Simulation summary

[DFT-HSE06] cubic CrIrTi₂ (Fm3̄m, #225), (110) facet, 4.3 Å film: WF = 4.41 eV
[DFT-PBEsol] tetragonal Ag₃GaPd₄ (I4/mmm, #139), (100) facet, 10.4 Å film: WF = 4.84 eV